{"formula": "Ru(PhEt)(chd) adsorbed on Ru(10-15) precovered with 5.9 NH per nm²", "case": "1.69 nm² cell, PhEt: ethylbenzene, chd: 1,3-cyclohexadiene", "xc": "rev-vdW-DF2", "remark": "this method missed its lab check on clean surfaces; a bond is so stretched that an adsorbate may be little more than its pieces; the layer rearranges into a higher form than its reference, and a lower one may exist; an adsorbate's ring lies on the surface, and has nearly left its metal; it may split as it lands; the search may have missed a lower arrangement of the layer", "adsorption energy (negative if bound) [eV]": -2.92}
{"formula": "AlCl₃ on Al₃Sc(111) (Al/Sc termination) precovered by N,N′-dimethylacetamidinate at 2.5 per nm²", "case": "2.03 nm² cell, Me-amd: N,N'-dimethylacetamidinate", "xc": "r2SCAN+rVV10//rev-vdW-DF2", "remark": "the same calculation in rev-vdW-DF2 missed its lab check on clean surfaces; the layer rearranges into a higher form than its reference, and a lower one may exist", "adsorption energy (negative if bound) [eV]": -2.02}
{"formula": "adsorbed HBr on a hydroxylated α-Al₂O₃(0001) slab with 5.1 terminal OH and 5.1 bridging OH per square nanometre", "case": "molecularly adsorbed at 0.73 per nm²", "xc": "r2SCAN+rVV10", "remark": "not checked against measurements; at best metastable, as a reacted form is lower in r2SCAN+rVV10", "adsorption energy (negative if bound) [eV]": -0.29}
{"formula": "Al(CH₃)₃ on Cl/Mo(321) at an Cl precoverage of 7.2 atoms/nm²", "case": "periodic surface cell of 1.11 square nanometres", "xc": "r2SCAN+rVV10//rev-vdW-DF2", "remark": "the same calculation in rev-vdW-DF2 missed its lab check on clean surfaces; an adsorbed state may be short-lived", "adsorption energy (negative if bound) [eV]": -0.92, "change in adsorption energy from the clean surface (positive if weaker) [eV]": 1.92}
{"formula": "Ni(tmeda)Cl2 adsorbed on Ni/Si-terminated NiSi(111) precovered with 3.9 I per nm²", "case": "1.54 nm² cell, tmeda: tetramethylethylenediamine", "xc": "r2SCAN+rVV10//rev-vdW-DF2", "remark": "the same calculation in rev-vdW-DF2 missed its lab check on clean surfaces; may be bound too weakly, as this method favours another spin", "adsorption energy (negative if bound) [eV]": -1.36}
{"formula": "HF adsorbed on Ru/Si-terminated CsCl-type RuSi(110) precovered with 15.4 F per nm²", "case": "0.97 nm² cell", "xc": "optB88-vdW//rev-vdW-DF2", "remark": "the same calculation in rev-vdW-DF2 missed its lab check on clean surfaces; the surface itself rearranges; the layer rearranges into a lower form than its reference; an adsorbed state may be short-lived; the layer has a lower arrangement that the search missed; the search may have missed a lower arrangement of the layer; may include a further rebuilding of the surface; the layer is metastable", "adsorption energy (negative if bound) [eV]": -0.21, "change in adsorption energy from the clean surface (positive if weaker) [eV]": -0.01}
{"formula": "WF₆ on the bare GaSb(110) surface", "case": "molecularly adsorbed at 0.63 per nm²", "xc": "r2SCAN+rVV10", "remark": "this method missed its lab check; the gap nearly closes, so it's sensitive to the cell and method", "adsorption energy (negative if bound) [eV]": -0.45}
{"formula": "RuCp2 adsorbed on bare diamond(100), with symmetric dimers (2×1)", "case": "molecularly adsorbed at 0.99 per nm²", "xc": "rev-vdW-DF2//r2SCAN+rVV10", "remark": "the same calculation in r2SCAN+rVV10 missed its lab check; partly dissociated, with a bond stretched by over 18%; at best metastable, as a reacted form is lower in r2SCAN+rVV10", "adsorption energy (negative if bound) [eV]": -4.23}
{"formula": "N₂O adsorbed on Ir(111) precovered with hexafluoroacetylacetonate at 1.9 per nm²", "case": "1.61 nm² cell, hfac: hexafluoroacetylacetonate", "xc": "RPBE//rev-vdW-DF2", "remark": "the same calculation in rev-vdW-DF2 missed its lab check on clean surfaces", "adsorption energy (negative if bound) [eV]": 0.93}
{"formula": "NO/r-SnO₂(110) (clean)", "case": "molecularly adsorbed at 0.78 per nm²", "xc": "r2SCAN+rVV10", "remark": "not checked against measurements; a self-trapped state could be lower; the gap nearly closes, so it's sensitive to the cell and method; depends on the slab's thickness", "adsorption energy (negative if bound) [eV]": -0.59}
{"formula": "SiH(NMe2)3 adsorbed on bare monoclinic HfO2(001)", "case": "molecularly adsorbed at 0.95 per nm²", "xc": "ωB97M-V//r2SCAN+rVV10", "remark": "not checked against measurements; the surface is metastable, as it has a lower form; at best metastable, as a reacted form is lower in r2SCAN+rVV10; a bond of the surface opens", "adsorption energy (negative if bound) [eV]": -2.71}
{"formula": "SiH₂Cl₂ on GaN(101̄0) with each top-layer Ga capped by one F and each top-layer N by one H", "case": "molecularly adsorbed at 1.01 per nm²", "xc": "ωB97M-V//r2SCAN+rVV10", "remark": "not checked against measurements; at best metastable, as a reacted form is lower in r2SCAN+rVV10", "adsorption energy (negative if bound) [eV]": -0.58}
{"formula": "HCl/TaSi₂(101̄2) (Si-terminated, Si precoverage 5.9 nm⁻²)", "case": "periodic surface cell of 1.53 square nanometres", "xc": "RPBE//rev-vdW-DF2", "remark": "the same calculation in rev-vdW-DF2 missed its lab check on clean surfaces; the search may have missed a lower arrangement of the layer", "adsorption energy (negative if bound) [eV]": 0.05, "change in adsorption energy from the clean surface (positive if weaker) [eV]": 0.04}
{"formula": "HCl adsorbate on Al-terminated Al₃Ta(110) bearing 9.3 C atoms nm⁻²", "case": "periodic surface cell of 1.4 square nanometres", "xc": "r2SCAN+rVV10//rev-vdW-DF2", "remark": "the same calculation in rev-vdW-DF2 missed its lab check on clean surfaces; the surface itself rearranges; an adsorbed state may be short-lived; the layer has a lower arrangement that the search missed; the search may have missed a lower arrangement of the layer; may include a further rebuilding of the surface", "adsorption energy (negative if bound) [eV]": -0.45, "change in adsorption energy from the clean surface (positive if weaker) [eV]": -0.17}
{"formula": "SiH4 adsorbed on Rh(211) precovered with 5.6 Cl per nm²", "case": "1.07 nm² cell", "xc": "optB88-vdW//rev-vdW-DF2", "remark": "the same calculation in rev-vdW-DF2 missed its lab check on clean surfaces; an adsorbed state may be short-lived; only a state on top of the layer, and a chemisorbed one may have been missed; it may split as it lands", "adsorption energy (negative if bound) [eV]": -0.25}
{"formula": "EtSH adsorbed on fluorinated bixbyite Y2O3(111), with 9.3 F per nm²", "case": "molecularly adsorbed at 0.52 per nm²", "xc": "ωB97M-V//r2SCAN+rVV10", "remark": "not checked against measurements; one of several forms of this termination", "adsorption energy (negative if bound) [eV]": -0.72}
{"formula": "MeOH adsorbed on AlN(0001), with three F for every four top Al atoms", "case": "coverage 1.00 per nm², intact", "xc": "ωB97M-V//r2SCAN+rVV10", "remark": "not checked against measurements; the slab has an unscreened polarization field; a bond of the surface opens", "adsorption energy (negative if bound) [eV]": -2.39}
{"formula": "adsorbed N atom on the bare (110) surface of GaP", "case": "areal density of adsorbates: 0.80 nm⁻²", "xc": "r2SCAN+rVV10", "remark": "this method missed its lab check; a bond of the surface opens", "adsorption energy (negative if bound) [eV]": -3.56, "adsorption energy (against half a free N2 molecule) [eV]": 1.23}
{"formula": "SiH₃(NiPr₂) adsorbed on freestanding monolayer h-BN", "case": "molecularly adsorbed at 0.74 per nm²", "xc": "RPBE-D3//r2SCAN+rVV10", "remark": "not checked against measurements", "adsorption energy (negative if bound) [eV]": -0.51}
{"formula": "SiH₂I₂ on Si₀.₅Ge₀.₅(100) whose Si–Ge dimers carry OH on Si and H on Ge, alternating sides along the row", "case": "molecularly adsorbed at 0.82 per nm²", "xc": "ωB97M-V//r2SCAN+rVV10", "remark": "not checked against measurements; one random arrangement of the alloy; at best metastable, as a reacted form is lower in r2SCAN+rVV10", "adsorption energy (negative if bound) [eV]": -0.61}
{"formula": "AlH(CH₃)₂/RuAl(100) (Al-terminated, Al precoverage 14.9 nm⁻²)", "case": "periodic surface cell of 1.07 square nanometres", "xc": "r2SCAN+rVV10//rev-vdW-DF2", "remark": "the same calculation in rev-vdW-DF2 missed its lab check on clean surfaces; the layer is metastable", "adsorption energy (negative if bound) [eV]": -1.72, "change in adsorption energy from the clean surface (positive if weaker) [eV]": 0.52}
{"formula": "HI adsorbed on Ti₅Si₃(0001) exposing both Si and Ti atoms", "xc": "optB88-vdW//rev-vdW-DF2", "remark": "the same calculation in rev-vdW-DF2 missed its lab check; the program warned about an electronic state; some starts fell apart, so it may be short-lived", "adsorption energy (negative if bound) [eV]": -0.83}
{"formula": "SF₆ adsorbed on single-layer WS₂ without a substrate", "case": "molecularly adsorbed at 0.72 per nm²", "xc": "RPBE-D3//r2SCAN+rVV10", "remark": "not checked against measurements", "adsorption energy (negative if bound) [eV]": -0.21}
{"formula": "HBr on fluorinated anatase TiO₂(001) exposing 4.7 terminal F per 100 Å²", "case": "molecularly adsorbed at 0.78 per nm²", "xc": "rev-vdW-DF2//r2SCAN+rVV10", "remark": "not checked against measurements; the real surface's reconstruction is left out", "adsorption energy (negative if bound) [eV]": -0.30}